[HSE06@PBE] chalcopyrite ZnSiAs₂: theoretical minimum vertical band gap = 1.760 eV; vs expt.: smallest direct gap 2.13 eV (300 K, A transition, electroreflectance)
[LDA] B₂NP (C2/m, #12) (remark: doubtful: it includes the strain energy of another functional's geometry): heat of formation = -0.4 eV atom⁻¹
[GFN1-xTB (tight binding)] PbSi11 (Cm): Debye temperature (elastic) = 401.7 K
[HSE06] MoS2, sheet: theoretical minimum vertical band gap = 2.149 eV